crystal & case & method & remark & result \\
\hline
InP (F-43m) with 6.25% of the P atoms replaced by As (1.2×10²¹ cm⁻³) & ordered neutral dopants, r2SCAN+rVV10 lattice parameters of the pristine host, spin-orbit coupling neglected & r2SCAN & not checked against measurements & E$_{V}$(doped) − E$_{V}$(undoped) with the host cores aligned 0.030 eV; VBM spectral weight 99 %; percentage contribution of arsenic to the valence band maximum (VBM) 5.8 %; host-core-aligned shift of the conduction band minimum (CBM) with doping 0.001 eV; Bloch character retained by the conduction band edge 100 %; projection of the CBM state onto As 2.5 % \\
In2O3 (Ia-3) with F on 1.04% of the O sites (4.8×10²⁰ cm⁻³) & periodic array of neutral dopants, at the undoped r2SCAN lattice, no spin-orbit coupling & r2SCAN & not checked against measurements & E$_{V}$(doped) − E$_{V}$(undoped) with the host cores aligned -0.013 eV; VBM spectral weight 98 %; percentage contribution of fluorine to the valence band maximum (VBM) 0.0 %; host-core-aligned shift of the conduction band minimum (CBM) with doping -0.041 eV; Bloch character retained by the conduction band edge 100 %; projection of the CBM state onto F 0.2 % \\
Be-substituted Si (Fd-3m, dopant site fraction 3.12%, dopant density 1.5×10²¹ cm⁻³) & neutral dopants on a regular lattice, r2SCAN cell of the dopant-free crystal, SOC off & TASK on r2SCAN geometries & not checked against measurements & E$_{V}$(doped) − E$_{V}$(undoped) with the host cores aligned 0.370 eV; VBM spectral weight 91 %; percentage contribution of beryllium to the valence band maximum (VBM) 6.6 %; host-core-aligned shift of the conduction band minimum (CBM) with doping 0.204 eV; Bloch character retained by the conduction band edge 98 %; projection of the CBM state onto Be 1.1 % \\
BP (F-43m) with 3.12% of the P atoms replaced by S (1.3×10²¹ cm⁻³) & neutral dopants on a regular lattice, r2SCAN cell of the dopant-free crystal, SOC off & r2SCAN & not checked against measurements & E$_{V}$(doped) − E$_{V}$(undoped) with the host cores aligned -0.081 eV; VBM spectral weight 99 %; percentage contribution of sulfur to the valence band maximum (VBM) 1.1 %; host-core-aligned shift of the conduction band minimum (CBM) with doping -0.089 eV; Bloch character retained by the conduction band edge 98 %; projection of the CBM state onto S 4.2 % \\
Zn2SnO4 (P4122) with Ce on 6.25% of the Zn sites (1.5×10²¹ cm⁻³) & periodic array of neutral dopants, site beside 4 O, at the undoped r2SCAN lattice, site symmetry 2, no spin-orbit coupling & LAK on r2SCAN geometries & not checked against measurements & E$_{V}$(doped) − E$_{V}$(undoped) with the host cores aligned -0.068 eV; VBM spectral weight 94 %; percentage contribution of cerium to the valence band maximum (VBM) 0.2 %; minority-minus-majority spin splitting of the valence band maximum (VBM) 0.001 eV; host-core-aligned shift of the conduction band minimum (CBM) with doping 0.093 eV; Bloch character retained by the conduction band edge 90 % \\
BP (F-43m) with 3.12% of the B atoms replaced by Si (1.3×10²¹ cm⁻³) & neutral dopants on a regular lattice, r2SCAN cell of the dopant-free crystal, SOC off & TASK on r2SCAN geometries & not checked against measurements & E$_{V}$(doped) − E$_{V}$(undoped) with the host cores aligned -0.047 eV; VBM spectral weight 99 %; percentage contribution of silicon to the valence band maximum (VBM) 1.1 %; host-core-aligned shift of the conduction band minimum (CBM) with doping -0.123 eV; Bloch character retained by the conduction band edge 99 %; projection of the CBM state onto Si 3.1 % \\
Ia-3 In$_{2}$O$_{3}$ with 4.8×10²⁰ Zr atoms/cm³ occupying 1.56% of the In positions & charge-neutral periodic doping, site bonded to 6 oxygen atoms, cell fixed to the undoped r2SCAN lattice, dopant site symmetry 2, no spin-orbit interaction & LAK on r2SCAN geometries & not checked against measurements; another form is close in energy, and other methods may prefer it & E$_{V}$(doped) − E$_{V}$(undoped) with the host cores aligned -0.023 eV; VBM spectral weight 96 %; percentage contribution of zirconium to the valence band maximum (VBM) 0.0 %; host-core-aligned shift of the conduction band minimum (CBM) with doping 0.026 eV; Bloch character retained by the conduction band edge 99 %; projection of the CBM state onto Zr 0.3 % \\
orthorhombic Pmc2₁ MgZnO$_{2}$ with Sb at 1.3×10²¹ cm⁻³ on 6.25% of Mg sites & ordered alloy, periodic neutral dopants, undoped r2SCAN lattice, site symmetry m, no SOC & TASK on r2SCAN geometries & not checked against measurements; another form is close in energy, and other methods may prefer it & E$_{V}$(doped) − E$_{V}$(undoped) with the host cores aligned -0.022 eV; VBM spectral weight 86 %; percentage contribution of antimony to the valence band maximum (VBM) 0.1 %; host-core-aligned shift of the conduction band minimum (CBM) with doping 0.182 eV; Bloch character retained by the conduction band edge 84 %; projection of the CBM state onto Sb 6.9 % \\
P-doped ZnSe (F-43m, 3.4×10²⁰ cm⁻³, 1.56% of Se sites substituted) & neutral dopants on a regular lattice, r2SCAN cell of the dopant-free crystal, SOC off & TASK on r2SCAN geometries & not checked against measurements & E$_{V}$(doped) − E$_{V}$(undoped) with the host cores aligned 0.101 eV; VBM spectral weight 81 %; percentage contribution of phosphorus to the valence band maximum (VBM) 8.8 %; host-core-aligned shift of the conduction band minimum (CBM) with doping 0.035 eV; Bloch character retained by the conduction band edge 99 %; projection of the CBM state onto P 0.6 % \\
Li-doped CdTe (F-43m, 4.5×10²⁰ cm⁻³, 3.12% of Cd sites substituted) & ordered neutral dopants, r2SCAN+rVV10 lattice parameters of the pristine host, spin-orbit coupling neglected & HSE06 on r2SCAN geometries & not checked against measurements & E$_{V}$(doped) − E$_{V}$(undoped) with the host cores aligned 0.043 eV; VBM spectral weight 99 %; percentage contribution of lithium to the valence band maximum (VBM) 0.2 %; host-core-aligned shift of the conduction band minimum (CBM) with doping 0.090 eV; Bloch character retained by the conduction band edge 98 %; projection of the CBM state onto Li 0.3 % \\
rutile GeO$_{2}$ (P42/mnm) with a 1.04% H fraction on the O sublattice (7.5×10²⁰ cm⁻³) & neutral dopants on a regular lattice, r2SCAN cell of the dopant-free crystal, SOC off & r2SCAN & not checked against measurements & E$_{V}$(doped) − E$_{V}$(undoped) with the host cores aligned -0.030 eV; VBM spectral weight 96 %; percentage contribution of hydrogen to the valence band maximum (VBM) 0.0 %; host-core-aligned shift of the conduction band minimum (CBM) with doping 0.100 eV; Bloch character retained by the conduction band edge 97 %; projection of the CBM state onto H 0.8 % \\
In-doped ZnSe (F-43m, 3.4×10²⁰ cm⁻³, 1.56% of Zn sites substituted) & neutral dopants on a regular lattice, r2SCAN cell of the dopant-free crystal, SOC off & r2SCAN & not checked against measurements & E$_{V}$(doped) − E$_{V}$(undoped) with the host cores aligned -0.014 eV; VBM spectral weight 99 %; percentage contribution of indium to the valence band maximum (VBM) 0.1 %; host-core-aligned shift of the conduction band minimum (CBM) with doping -0.081 eV; Bloch character retained by the conduction band edge 94 %; projection of the CBM state onto In 7.4 % \\
substitutionally O-doped InAlP$_{2}$ (P-4m2, 6.25% of P sites, 1.4×10²¹ cm⁻³) & ordered alloy, periodic dopants in charge state q = 0, undoped lattice parameters from r2SCAN, w/o SOC & TASK on r2SCAN geometries & not checked against measurements & E$_{V}$(doped) − E$_{V}$(undoped) with the host cores aligned -0.109 eV; VBM spectral weight 80 %; percentage contribution of oxygen to the valence band maximum (VBM) 1.2 %; minority-minus-majority spin splitting of the valence band maximum (VBM) 0.025 eV; host-core-aligned shift of the conduction band minimum (CBM) with doping 0.161 eV; Bloch character retained by the conduction band edge 72 % \\
2H-MoS$_{2}$ (P63/mmc) with a substitutional W_Mo density of 7.7×10²⁰ cm⁻³ (4.17% of the Mo sublattice) & layered bulk, periodic dopants (q = 0), undoped r2SCAN+rVV10 cell, w/o SOC & r2SCAN on r2SCAN+rVV10 geometries & not checked against measurements & E$_{V}$(doped) − E$_{V}$(undoped) with the host cores aligned 0.002 eV; VBM spectral weight 100 %; percentage contribution of tungsten to the valence band maximum (VBM) 2.0 %; host-core-aligned shift of the conduction band minimum (CBM) with doping 0.004 eV; Bloch character retained by the conduction band edge 98 %; projection of the CBM state onto W 0.6 % \\
Si3Ge (P-4m2) with In on 3.12% of the Ge sites (3.8×10²⁰ cm⁻³) & ordered alloy, periodic array of neutral dopants, at the undoped r2SCAN lattice, no spin-orbit coupling & LAK on r2SCAN geometries & not checked against measurements & E$_{V}$(doped) − E$_{V}$(undoped) with the host cores aligned 0.141 eV; VBM spectral weight 81 %; percentage contribution of indium to the valence band maximum (VBM) 7.2 %; host-core-aligned shift of the conduction band minimum (CBM) with doping 0.026 eV; Bloch character retained by the conduction band edge 98 %; projection of the CBM state onto In 0.9 % \\
GaP (F-43m) with Mg on 6.25% of the Ga sites (1.5×10²¹ cm⁻³) & periodic array of neutral dopants, at the undoped r2SCAN lattice, no spin-orbit coupling & LAK on r2SCAN geometries & not checked against measurements & E$_{V}$(doped) − E$_{V}$(undoped) with the host cores aligned 0.103 eV; VBM spectral weight 96 %; percentage contribution of magnesium to the valence band maximum (VBM) 0.8 %; host-core-aligned shift of the conduction band minimum (CBM) with doping 0.116 eV; Bloch character retained by the conduction band edge 96 %; projection of the CBM state onto Mg 0.7 % \\
Fd-3m Si_(1−x)Se_x with x = 0.781% (3.9×10²⁰ substitutional Se atoms per cm³) & neutral dopants on a regular lattice, r2SCAN cell of the dopant-free crystal, SOC off & HSE06 on r2SCAN geometries & not checked against measurements; its carriers are neither clearly free nor bound & E$_{V}$(doped) − E$_{V}$(undoped) with the host cores aligned -0.042 eV; VBM spectral weight 98 %; percentage contribution of selenium to the valence band maximum (VBM) 0.7 % \\
4H-SiC:Tl (P63mc, [Tl] = 1.3×10²¹ cm⁻³, 2.78% of C sites) & neutral impurity under periodic boundary conditions, hexagonal-layer site surrounded by 4 Si, site-symmetry group 3m, cell held at the undoped r2SCAN lattice, without spin-orbit coupling & r2SCAN & not checked against measurements; another form is close in energy, and other methods may prefer it & E$_{V}$(doped) − E$_{V}$(undoped) with the host cores aligned -0.180 eV; VBM spectral weight 81 %; percentage contribution of thallium to the valence band maximum (VBM) 0.7 %; minority-minus-majority spin splitting of the valence band maximum (VBM) 0.006 eV; host-core-aligned shift of the conduction band minimum (CBM) with doping 0.019 eV; Bloch character retained by the conduction band edge 85 % \\
P4̅m2 InAlP$_{2}$ with O at 3.4×10²⁰ cm⁻³ on 1.56% of P sites & ordered alloy, periodic dopants in charge state q = 0, undoped lattice parameters from r2SCAN, w/o SOC & r2SCAN & not checked against measurements & E$_{V}$(doped) − E$_{V}$(undoped) with the host cores aligned -0.019 eV; VBM spectral weight 95 %; percentage contribution of oxygen to the valence band maximum (VBM) 0.2 %; minority-minus-majority spin splitting of the valence band maximum (VBM) 0.004 eV; host-core-aligned shift of the conduction band minimum (CBM) with doping 0.040 eV; Bloch character retained by the conduction band edge 95 % \\
HfS$_{2}$ (P-3m1) with 2.08% of the Hf sites occupied by Nb (3.1×10²⁰ cm⁻³) & bulk layered crystal, periodic array of neutral dopants, at the undoped r2SCAN+rVV10 lattice, site symmetry 2/m, no spin-orbit coupling & LAK on r2SCAN+rVV10 geometries & not checked against measurements; another form is close in energy, and other methods may prefer it & E$_{V}$(doped) − E$_{V}$(undoped) with the host cores aligned -0.002 eV; VBM spectral weight 100 %; percentage contribution of niobium to the valence band maximum (VBM) 0.0 %; minority-minus-majority spin splitting of the valence band maximum (VBM) 0.001 eV; host-core-aligned shift of the conduction band minimum (CBM) with doping -0.016 eV; Bloch character retained by the conduction band edge 67 % \\
crystalline GaAlAs$_{2}$ (P-4m2) with 3.4×10²⁰ cm⁻³ of Si impurities at 3.12% Ga-site occupancy & ordered alloy, periodic dopants in charge state q = 0, undoped lattice parameters from r2SCAN, w/o SOC & r2SCAN & not checked against measurements & E$_{V}$(doped) − E$_{V}$(undoped) with the host cores aligned -0.024 eV; VBM spectral weight 99 %; percentage contribution of silicon to the valence band maximum (VBM) 0.1 %; host-core-aligned shift of the conduction band minimum (CBM) with doping -0.070 eV; Bloch character retained by the conduction band edge 95 %; projection of the CBM state onto Si 3.9 % \\
substitutionally doped 2H-WSe$_{2}$ (P63/mmc, Re on W, site fraction 12.5%, N_Re = 2.0×10²¹ cm⁻³) & bulk layered crystal, periodic neutral dopants, undoped r2SCAN+rVV10 lattice, site symmetry mm2, no SOC & HSE06 on r2SCAN+rVV10 geometries & not checked against measurements; another form is close in energy, and other methods may prefer it; its carriers are neither clearly free nor bound & E$_{V}$(doped) − E$_{V}$(undoped) with the host cores aligned -0.121 eV; VBM spectral weight 93 %; percentage contribution of rhenium to the valence band maximum (VBM) 7.6 % \\
O-doped InSb (F-43m, 4.5×10²⁰ cm⁻³, 3.12% of Sb sites substituted) & ordered neutral dopants, r2SCAN+rVV10 lattice parameters of the pristine host, spin-orbit coupling neglected & r2SCAN & not checked against measurements; its carriers are neither clearly free nor bound & E$_{V}$(doped) − E$_{V}$(undoped) with the host cores aligned -0.075 eV; VBM spectral weight 88 %; percentage contribution of oxygen to the valence band maximum (VBM) 1.0 % \\
Te-doped GaP (F-43m, 7.7×10²⁰ cm⁻³, 3.12% of P sites substituted) & neutral dopants on a regular lattice, r2SCAN cell of the dopant-free crystal, SOC off & HSE06 on r2SCAN geometries & not checked against measurements & E$_{V}$(doped) − E$_{V}$(undoped) with the host cores aligned -0.028 eV; VBM spectral weight 99 %; percentage contribution of tellurium to the valence band maximum (VBM) 3.6 %; host-core-aligned shift of the conduction band minimum (CBM) with doping -0.097 eV; Bloch character retained by the conduction band edge 90 %; projection of the CBM state onto Te 3.0 % \\
AlN (P63mc) with S on 2.78% of the N sites (1.3×10²¹ cm⁻³) & periodic array of neutral dopants, at the undoped r2SCAN lattice, site symmetry m, no spin-orbit coupling & TASK on r2SCAN geometries & not checked against measurements & E$_{V}$(doped) − E$_{V}$(undoped) with the host cores aligned -0.037 eV; VBM spectral weight 97 %; percentage contribution of sulfur to the valence band maximum (VBM) 2.8 %; minority-minus-majority spin splitting of the valence band maximum (VBM) 0.015 eV; host-core-aligned shift of the conduction band minimum (CBM) with doping 0.011 eV; Bloch character retained by the conduction band edge 77 % \\
AlAs (F-43m) with Ge on 3.12% of the Al sites (6.8×10²⁰ cm⁻³) & periodic array of neutral dopants, at the undoped r2SCAN lattice, no spin-orbit coupling & HSE06 on r2SCAN geometries & not checked against measurements & E$_{V}$(doped) − E$_{V}$(undoped) with the host cores aligned -0.016 eV; VBM spectral weight 100 %; percentage contribution of germanium to the valence band maximum (VBM) 0.7 %; minority-minus-majority spin splitting of the valence band maximum (VBM) 0.014 eV; host-core-aligned shift of the conduction band minimum (CBM) with doping -0.023 eV; Bloch character retained by the conduction band edge 99 % \\
R3m phase of InGaZnO$_{4}$ with niobium impurities occupying 4% of the gallium lattice sites (4.9×10²⁰ per cm³) & periodically doped crystal, Ga and Zn segregated by layer, neutral dopants in a C$_{s}$ configuration, cell held at the pristine r2SCAN size and shape, no spin-orbit interaction & r2SCAN & not checked against measurements & E$_{V}$(doped) − E$_{V}$(undoped) with the host cores aligned -0.010 eV; VBM spectral weight 91 %; percentage contribution of niobium to the valence band maximum (VBM) 0.1 %; host-core-aligned shift of the conduction band minimum (CBM) with doping -0.005 eV; Bloch character retained by the conduction band edge 99 %; projection of the CBM state onto Nb 0.3 % \\
AlP (F-43m) with 6.25% of the P atoms replaced by Te (1.5×10²¹ cm⁻³) & neutral dopants on a regular lattice, r2SCAN cell of the dopant-free crystal, SOC off & r2SCAN & not checked against measurements & E$_{V}$(doped) − E$_{V}$(undoped) with the host cores aligned -0.072 eV; VBM spectral weight 99 %; percentage contribution of tellurium to the valence band maximum (VBM) 8.1 %; host-core-aligned shift of the conduction band minimum (CBM) with doping -0.101 eV; Bloch character retained by the conduction band edge 99 %; projection of the CBM state onto Te 4.1 % \\
W-doped α-Ga$_{2}$O$_{3}$ (R-3c) with 3.12% of the Ga sites substituted (1.3×10²¹ cm⁻³) & periodic array of neutral dopants, undoped r2SCAN lattice, site symmetry 3, no SOC & r2SCAN & not checked against measurements & E$_{V}$(doped) − E$_{V}$(undoped) with the host cores aligned -0.038 eV; VBM spectral weight 96 %; percentage contribution of tungsten to the valence band maximum (VBM) 0.1 %; minority-minus-majority spin splitting of the valence band maximum (VBM) 0.012 eV \\
2H-MoSe2 (P63/mmc) with Ti on 4.17% of the Mo sites (6.7×10²⁰ cm⁻³) & bulk layered crystal, periodic array of neutral dopants, at the undoped r2SCAN+rVV10 lattice, no spin-orbit coupling & LAK on r2SCAN+rVV10 geometries & not checked against measurements & E$_{V}$(doped) − E$_{V}$(undoped) with the host cores aligned 0.139 eV; VBM spectral weight 86 %; percentage contribution of titanium to the valence band maximum (VBM) 4.7 %; host-core-aligned shift of the conduction band minimum (CBM) with doping 0.053 eV; Bloch character retained by the conduction band edge 96 %; projection of the CBM state onto Ti 0.4 % \\
2H-MoS$_{2}$ (P63/mmc) with a substitutional Zr_Mo density of 3.7×10²⁰ cm⁻³ (2% of the Mo sublattice) & layered bulk, periodic dopants (q = 0), undoped r2SCAN+rVV10 cell, w/o SOC & TASK on r2SCAN+rVV10 geometries & not checked against measurements; its carriers just fill a band of the ordered array, and might be free in a random alloy & E$_{V}$(doped) − E$_{V}$(undoped) with the host cores aligned 0.096 eV; VBM spectral weight 85 %; percentage contribution of zirconium to the valence band maximum (VBM) 2.7 %; host-core-aligned shift of the conduction band minimum (CBM) with doping 0.019 eV; Bloch character retained by the conduction band edge 97 %; projection of the CBM state onto Zr 0.1 % \\
heavily Bi-doped diamond (Fd-3m, doping concentration 2.8 × 10²¹ cm⁻³, 1.56% of C lattice sites) & neutral dopants on a regular lattice, r2SCAN cell of the dopant-free crystal, SOC off & LAK on r2SCAN geometries & not checked against measurements; its carriers are neither clearly free nor bound & E$_{V}$(doped) − E$_{V}$(undoped) with the host cores aligned 0.359 eV; VBM spectral weight 73 %; percentage contribution of bismuth to the valence band maximum (VBM) 11 % \\